Relaxed structures from a DFT study of As on Ga's site in GaP (F-43m)

They can include metastable forms and reference structures, such as a clean host or a free molecule. Learned potentials proposed many of the starting structures, and made any amorphous part.

A periodic cell (AsGa255P256, charge +1, net moment 1 μB), relaxed in r2SCAN:
512
Lattice="0 0 -21.8077 0 -21.8077 0 -21.8077 0 0" pbc="T T T"
Ga -19.057 -19.056 -21.779
Ga -16.351 -16.349 -21.805
Ga -5.459 -5.458 -21.805
Ga -2.753 -2.751 -21.781
P -17.707 -20.442 -20.443
P -12.266 -20.444 -20.445
P -6.82 -20.444 -20.444
P -1.41 -20.395 -20.398
P -20.443 -17.705 -20.443
P -14.99 -17.716 -20.445
P -9.542 -17.717 -20.445
P -4.094 -17.714 -20.442
P -17.717 -14.989 -20.445
P -12.267 -14.991 -20.445
P -6.817 -14.991 -20.444
P -1.364 -14.988 -20.444
P -20.445 -12.265 -20.445
P -14.992 -12.265 -20.445
P -9.542 -12.266 -20.445
P -4.09 -12.266 -20.445
P -17.719 -9.541 -20.445
P -12.267 -9.541 -20.445
P -6.817 -9.541 -20.445
P -1.364 -9.542 -20.445
P -20.445 -6.819 -20.444
P -14.992 -6.816 -20.444
P -9.542 -6.815 -20.445
P -4.092 -6.818 -20.445
P -17.715 -4.093 -20.441
P -12.267 -4.089 -20.445
P -6.819 -4.091 -20.445
P -1.366 -4.1 -20.443
P -20.395 -1.41 -20.395
P -14.989 -1.363 -20.444
P -9.543 -1.363 -20.445
P -4.102 -1.364 -20.443
Ga -19.055 -21.779 -19.055
Ga -21.78 -19.055 -19.056
Ga -16.345 -19.073 -19.073
Ga -10.904 -19.08 -19.081
Ga -5.459 -19.081 -19.082
Ga -13.627 -16.352 -19.08
Ga -8.18 -16.354 -19.082
Ga -19.074 -16.343 -19.073
Ga -2.727 -16.349 -19.082
Ga -16.353 -13.626 -19.08
Ga -10.904 -13.628 -19.081
Ga -5.454 -13.628 -19.082
Ga 0.001 -13.625 -19.08
Ga -19.081 -10.903 -19.081
Ga -13.629 -10.903 -19.081
Ga -8.18 -10.904 -19.081
Ga -2.728 -10.904 -19.081
Ga -16.355 -8.179 -19.082
Ga -10.905 -8.178 -19.081
Ga -5.456 -8.181 -19.08
Ga -0.002 -8.182 -19.08
Ga -19.082 -5.458 -19.082
Ga -13.629 -5.453 -19.082
Ga -8.182 -5.455 -19.08
Ga -2.735 -5.462 -19.074
Ga -0.028 -2.751 -19.056
Ga -16.35 -2.726 -19.082
Ga -10.905 -2.727 -19.081
Ga -5.464 -2.734 -19.074
Ga -13.626 0.002 -19.08
Ga -8.183 -0.001 -19.08
Ga -2.751 -0.027 -19.057
P -20.443 -20.442 -17.707
P -14.99 -20.444 -17.717
P -9.542 -20.444 -17.718
P -4.093 -20.441 -17.716
P -17.717 -17.716 -17.716
P -12.266 -17.717 -17.718
P -6.816 -17.718 -17.719
P -1.367 -17.714 -17.715
P -20.445 -14.989 -17.717
P -14.992 -14.991 -17.718
P -9.541 -14.992 -17.719
P -4.09 -14.992 -17.719
P -17.719 -12.265 -17.718
P -12.267 -12.266 -17.719
P -6.816 -12.266 -17.719
P -1.364 -12.266 -17.718
P -20.445 -9.541 -17.718
P -14.993 -9.54 -17.719
P -9.542 -9.541 -17.719
P -4.09 -9.541 -17.718
P -17.719 -6.815 -17.718
P -12.268 -6.815 -17.719
P -6.817 -6.816 -17.718
P -1.364 -6.818 -17.717
P -20.442 -4.093 -17.715
P -14.993 -4.089 -17.718
P -9.543 -4.089 -17.718
P -4.092 -4.091 -17.717
P -17.714 -1.366 -17.714
P -12.267 -1.363 -17.718
P -6.819 -1.363 -17.717
P -1.365 -1.364 -17.707
Ga -13.627 -19.079 -16.353
Ga -8.18 -19.081 -16.355
Ga -16.352 -16.351 -16.352
Ga -10.904 -16.354 -16.355
Ga -5.453 -16.355 -16.355
Ga -19.08 -13.626 -16.353
Ga -13.629 -13.628 -16.354
Ga -8.179 -13.629 -16.355
Ga -2.727 -13.628 -16.355
Ga -16.355 -10.903 -16.355
Ga -10.905 -10.903 -16.355
Ga -5.454 -10.904 -16.355
Ga -0.001 -10.903 -16.354
Ga -19.082 -8.179 -16.355
Ga -13.63 -8.178 -16.355
Ga -8.18 -8.179 -16.354
Ga -2.729 -8.181 -16.353
Ga -16.356 -5.452 -16.355
Ga -10.905 -5.453 -16.355
Ga -5.457 -5.456 -16.352
Ga -0.004 -5.457 -16.35
Ga -13.629 -2.726 -16.355
Ga -8.182 -2.728 -16.353
Ga -10.905 0 -16.354
Ga -5.458 -0.003 -16.351
Ga -16.35 -21.804 -16.349
Ga -19.074 -19.073 -16.344
Ga -2.727 -19.081 -16.35
Ga -21.805 -16.349 -16.35
Ga -19.082 -2.726 -16.349
Ga -2.735 -2.734 -16.345
Ga -0.001 0.001 -16.342
P -17.717 -20.444 -14.989
P -12.267 -20.444 -14.992
P -6.817 -20.443 -14.992
P -1.364 -20.443 -14.989
P -20.445 -17.716 -14.989
P -14.992 -17.717 -14.992
P -9.541 -17.718 -14.993
P -4.09 -17.718 -14.992
P -17.719 -14.991 -14.992
P -12.267 -14.992 -14.993
P -6.816 -14.992 -14.993
P -1.365 -14.991 -14.991
P -20.445 -12.265 -14.992
P -14.993 -12.266 -14.993
P -9.542 -12.266 -14.993
P -4.09 -12.266 -14.993
P -17.719 -9.54 -14.993
P -12.268 -9.54 -14.993
P -6.816 -9.541 -14.993
P -1.364 -9.541 -14.992
P -20.444 -6.816 -14.991
P -14.993 -6.814 -14.993
P -9.542 -6.815 -14.993
P -4.09 -6.816 -14.992
P -17.719 -4.089 -14.992
P -12.268 -4.089 -14.993
P -6.817 -4.089 -14.992
P -1.364 -4.091 -14.99
P -20.445 -1.363 -14.989
P -14.992 -1.363 -14.991
P -9.542 -1.363 -14.992
P -4.092 -1.363 -14.99
Ga -16.353 -19.079 -13.627
Ga -10.904 -19.081 -13.629
Ga -5.454 -19.081 -13.629
Ga 0.001 -19.079 -13.626
Ga -19.08 -16.352 -13.627
Ga -13.629 -16.354 -13.629
Ga -8.179 -16.355 -13.63
Ga -2.727 -16.354 -13.629
Ga -16.355 -13.628 -13.629
Ga -10.904 -13.629 -13.629
Ga -5.453 -13.629 -13.63
Ga 0 -13.628 -13.628
Ga -19.082 -10.903 -13.629
Ga -13.63 -10.903 -13.629
Ga -8.179 -10.904 -13.629
Ga -2.727 -10.904 -13.629
Ga -16.356 -8.178 -13.63
Ga -10.905 -8.178 -13.629
Ga -5.454 -8.179 -13.629
Ga -0.002 -8.179 -13.628
Ga -19.082 -5.453 -13.628
Ga -13.63 -5.452 -13.63
Ga -8.18 -5.453 -13.629
Ga -2.729 -5.455 -13.627
Ga -16.355 -2.726 -13.628
Ga -10.905 -2.726 -13.629
Ga -5.456 -2.728 -13.627
Ga -0.002 -2.727 -13.626
Ga -19.08 0.002 -13.626
Ga -13.629 0.001 -13.628
Ga -8.18 0 -13.629
Ga -2.729 -0.001 -13.626
P -20.445 -20.444 -12.266
P -14.992 -20.444 -12.266
P -9.542 -20.444 -12.267
P -4.09 -20.444 -12.266
P -17.719 -17.717 -12.266
P -12.267 -17.718 -12.267
P -6.816 -17.718 -12.267
P -1.364 -17.717 -12.266
P -20.445 -14.991 -12.266
P -14.993 -14.992 -12.267
P -9.542 -14.992 -12.267
P -4.09 -14.992 -12.267
P -17.719 -12.266 -12.267
P -12.267 -12.266 -12.267
P -6.816 -12.266 -12.267
P -1.364 -12.266 -12.267
P -20.445 -9.541 -12.267
P -14.993 -9.54 -12.267
P -9.542 -9.541 -12.267
P -4.09 -9.541 -12.267
P -17.719 -6.815 -12.267
P -12.268 -6.815 -12.267
P -6.816 -6.815 -12.267
P -1.364 -6.815 -12.266
P -20.445 -4.089 -12.266
P -14.993 -4.089 -12.267
P -9.542 -4.089 -12.267
P -4.09 -4.089 -12.266
P -17.719 -1.363 -12.266
P -12.267 -1.363 -12.267
P -6.817 -1.363 -12.266
P -1.364 -1.363 -12.266
Ga -19.081 -19.08 -10.904
Ga -13.629 -19.08 -10.904
Ga -8.18 -19.081 -10.905
Ga -2.728 -19.08 -10.904
Ga -16.355 -16.354 -10.903
Ga -10.905 -16.354 -10.904
Ga -5.454 -16.354 -10.905
Ga -0.001 -16.354 -10.904
Ga -19.082 -13.628 -10.904
Ga -13.63 -13.629 -10.904
Ga -8.179 -13.629 -10.904
Ga -2.727 -13.628 -10.905
Ga -16.356 -10.903 -10.904
Ga -10.905 -10.903 -10.904
Ga -5.454 -10.903 -10.904
Ga -0.001 -10.903 -10.904
Ga -19.082 -8.178 -10.904
Ga -13.63 -8.178 -10.904
Ga -8.179 -8.178 -10.904
Ga -2.728 -8.179 -10.904
Ga -16.355 -5.453 -10.905
Ga -10.905 -5.452 -10.904
Ga -5.454 -5.453 -10.904
Ga -0.001 -5.453 -10.904
Ga -19.081 -2.727 -10.904
Ga -13.63 -2.726 -10.904
Ga -8.18 -2.726 -10.904
Ga -2.728 -2.727 -10.904
Ga -16.355 0.001 -10.904
Ga -10.905 0 -10.904
Ga -5.454 0 -10.904
Ga -0.001 0 -10.904
P -17.719 -20.444 -9.542
P -12.267 -20.444 -9.541
P -6.817 -20.444 -9.542
P -1.364 -20.444 -9.542
P -20.445 -17.717 -9.542
P -14.993 -17.718 -9.541
P -9.542 -17.718 -9.542
P -4.09 -17.717 -9.542
P -17.719 -14.992 -9.541
P -12.268 -14.992 -9.541
P -6.816 -14.992 -9.542
P -1.364 -14.991 -9.542
P -20.445 -12.266 -9.541
P -14.993 -12.266 -9.541
P -9.542 -12.266 -9.541
P -4.09 -12.266 -9.542
P -17.719 -9.541 -9.541
P -12.267 -9.541 -9.541
P -6.816 -9.54 -9.541
P -1.364 -9.541 -9.542
P -20.445 -6.815 -9.542
P -14.993 -6.815 -9.542
P -9.542 -6.815 -9.541
P -4.09 -6.815 -9.541
P -17.719 -4.089 -9.542
P -12.267 -4.089 -9.542
P -6.816 -4.089 -9.541
P -1.364 -4.089 -9.542
P -20.445 -1.363 -9.542
P -14.993 -1.363 -9.542
P -9.542 -1.363 -9.542
P -4.091 -1.363 -9.542
Ga -16.355 -19.081 -8.18
Ga -10.905 -19.081 -8.179
Ga -5.456 -19.079 -8.181
Ga -0.002 -19.079 -8.183
Ga -19.082 -16.354 -8.18
Ga -13.63 -16.355 -8.179
Ga -8.18 -16.354 -8.18
Ga -2.729 -16.352 -8.181
Ga -16.356 -13.629 -8.179
Ga -10.905 -13.629 -8.179
Ga -5.454 -13.628 -8.18
Ga -0.001 -13.628 -8.18
Ga -19.082 -10.904 -8.179
Ga -13.63 -10.904 -8.179
Ga -8.179 -10.903 -8.179
Ga -2.727 -10.903 -8.179
Ga -16.355 -8.179 -8.18
Ga -10.904 -8.178 -8.179
Ga -5.453 -8.178 -8.179
Ga 0 -8.179 -8.18
Ga -19.08 -5.455 -8.181
Ga -13.629 -5.453 -8.18
Ga -8.179 -5.452 -8.179
Ga -2.727 -5.453 -8.18
Ga -16.353 -2.728 -8.181
Ga -10.904 -2.726 -8.179
Ga -5.454 -2.726 -8.18
Ga 0 -2.727 -8.182
Ga -19.081 -0.001 -8.183
Ga -13.629 0 -8.18
Ga -8.181 0.001 -8.18
Ga -2.729 0.002 -8.182
P -20.445 -20.443 -6.819
P -14.992 -20.443 -6.816
P -9.542 -20.444 -6.816
P -4.092 -20.444 -6.819
P -17.719 -17.718 -6.816
P -12.268 -17.718 -6.816
P -6.817 -17.717 -6.817
P -1.364 -17.716 -6.819
P -20.444 -14.991 -6.817
P -14.993 -14.992 -6.815
P -9.542 -14.992 -6.816
P -4.09 -14.991 -6.817
P -17.719 -12.266 -6.816
P -12.268 -12.266 -6.815
P -6.816 -12.266 -6.816
P -1.364 -12.265 -6.816
P -20.445 -9.541 -6.816
P -14.993 -9.541 -6.816
P -9.542 -9.54 -6.815
P -4.09 -9.54 -6.816
P -17.719 -6.816 -6.816
P -12.267 -6.815 -6.816
P -6.816 -6.814 -6.815
P -1.365 -6.816 -6.817
P -20.445 -4.091 -6.819
P -14.992 -4.089 -6.816
P -9.542 -4.089 -6.816
P -4.09 -4.089 -6.816
P -17.717 -1.363 -6.819
P -12.267 -1.363 -6.816
P -6.818 -1.364 -6.817
P -1.365 -1.363 -6.819
Ga -5.459 -21.804 -5.459
Ga -19.083 -19.081 -5.459
Ga -13.629 -19.081 -5.453
Ga -8.182 -19.079 -5.455
Ga -2.735 -19.073 -5.464
Ga -16.356 -16.355 -5.453
Ga -10.905 -16.354 -5.453
Ga -5.457 -16.351 -5.456
Ga -0.004 -16.35 -5.458
Ga -19.082 -13.628 -5.453
Ga -13.63 -13.629 -5.453
Ga -8.18 -13.628 -5.454
Ga -2.729 -13.626 -5.455
Ga -16.355 -10.904 -5.453
Ga -10.905 -10.903 -5.453
Ga -5.454 -10.903 -5.453
Ga -0.001 -10.903 -5.454
Ga -19.08 -8.181 -5.455
Ga -13.629 -8.179 -5.454
Ga -8.179 -8.178 -5.453
Ga -2.727 -8.179 -5.453
Ga -21.805 -5.458 -5.458
Ga -16.352 -5.456 -5.456
Ga -10.904 -5.453 -5.453
Ga -5.454 -5.452 -5.453
Ga -19.074 -2.734 -5.463
Ga -13.627 -2.728 -5.455
Ga -8.18 -2.726 -5.453
Ga -2.727 -2.726 -5.459
Ga -16.351 -0.003 -5.458
Ga -10.905 0 -5.454
Ga -0.001 0 -5.466
P -17.716 -20.441 -4.093
P -12.267 -20.444 -4.09
P -6.819 -20.444 -4.092
P -1.366 -20.442 -4.102
P -20.442 -17.715 -4.093
P -14.993 -17.718 -4.09
P -9.543 -17.717 -4.09
P -4.092 -17.716 -4.092
P -17.719 -14.992 -4.09
P -12.268 -14.992 -4.09
P -6.817 -14.991 -4.09
P -1.364 -14.989 -4.092
P -20.445 -12.266 -4.09
P -14.993 -12.266 -4.09
P -9.542 -12.266 -4.09
P -4.09 -12.265 -4.09
P -17.719 -9.541 -4.09
P -12.267 -9.541 -4.09
P -6.816 -9.54 -4.09
P -1.364 -9.541 -4.09
P -20.445 -6.818 -4.091
P -14.992 -6.816 -4.09
P -9.542 -6.815 -4.09
P -4.09 -6.815 -4.09
P -17.717 -4.091 -4.092
P -12.267 -4.089 -4.09
P -6.816 -4.089 -4.09
P -1.367 -4.093 -4.094
P -20.444 -1.365 -4.101
P -14.99 -1.363 -4.091
P -9.542 -1.363 -4.09
P -4.095 -1.366 -4.095
Ga -2.754 -21.78 -2.753
Ga -0.029 -19.056 -2.752
Ga -21.782 -2.752 -2.753
Ga -19.058 -0.028 -2.751
Ga -16.35 -19.081 -2.726
Ga -10.905 -19.08 -2.727
Ga -5.464 -19.073 -2.735
Ga -13.629 -16.354 -2.726
Ga -8.182 -16.352 -2.728
Ga -19.082 -16.349 -2.726
Ga -2.735 -16.344 -2.735
Ga -16.355 -13.628 -2.726
Ga -10.905 -13.628 -2.727
Ga -5.456 -13.626 -2.729
Ga -0.002 -13.625 -2.728
Ga -19.081 -10.904 -2.727
Ga -13.63 -10.904 -2.727
Ga -8.18 -10.903 -2.727
Ga -2.728 -10.903 -2.727
Ga -16.353 -8.181 -2.728
Ga -10.904 -8.178 -2.727
Ga -5.454 -8.179 -2.727
Ga 0 -8.182 -2.728
Ga -19.074 -5.463 -2.734
Ga -13.627 -5.455 -2.728
Ga -8.18 -5.453 -2.727
Ga -2.727 -5.458 -2.726
Ga -16.345 -2.734 -2.734
Ga -10.904 -2.727 -2.727
Ga -5.459 -2.726 -2.726
Ga -13.626 -0.001 -2.728
Ga -8.183 0.002 -2.728
P -20.399 -20.397 -1.409
P -14.989 -20.443 -1.364
P -9.543 -20.444 -1.364
P -4.102 -20.442 -1.366
P -17.715 -17.714 -1.367
P -12.267 -17.717 -1.364
P -6.819 -17.716 -1.363
P -1.366 -17.705 -1.365
P -20.445 -14.988 -1.364
P -14.992 -14.991 -1.364
P -9.542 -14.991 -1.363
P -4.092 -14.989 -1.363
P -17.719 -12.266 -1.364
P -12.267 -12.266 -1.364
P -6.817 -12.265 -1.363
P -1.364 -12.265 -1.364
P -20.445 -9.542 -1.364
P -14.992 -9.541 -1.363
P -9.542 -9.541 -1.364
P -4.091 -9.541 -1.364
P -17.717 -6.818 -1.363
P -12.267 -6.815 -1.363
P -6.817 -6.816 -1.364
P -1.364 -6.819 -1.364
P -20.444 -4.1 -1.365
P -14.99 -4.091 -1.363
P -9.542 -4.089 -1.364
P -4.094 -4.093 -1.367
P -17.707 -1.365 -1.365
P -12.266 -1.363 -1.364
P -6.82 -1.363 -1.364
P -1.414 -1.412 -1.415
Ga -13.626 -19.079 0.001
Ga -8.183 -19.079 -0.001
Ga -2.752 -19.055 -0.028
Ga -10.904 -16.354 0
Ga -5.459 -16.349 -0.003
Ga -0.001 -16.341 0
Ga -19.08 -13.625 0.001
Ga -13.629 -13.628 0.001
Ga -8.18 -13.628 -0.001
Ga -2.729 -13.625 -0.001
Ga -16.355 -10.903 0
Ga -10.905 -10.904 0
Ga -5.454 -10.903 0
Ga -0.001 -10.903 0
Ga -19.081 -8.182 -0.001
Ga -13.629 -8.179 -0.001
Ga -8.18 -8.179 0.001
Ga -2.729 -8.182 0.001
Ga -16.35 -5.458 -0.003
Ga -10.905 -5.453 0
Ga -0.001 -5.465 0
Ga -19.056 -2.751 -0.027
Ga -13.626 -2.727 -0.001
Ga -8.183 -2.727 0.001
Ga -16.343 0.001 0
Ga -10.905 0 0
Ga -5.466 0.001 0
As -0.001 -0.001 0
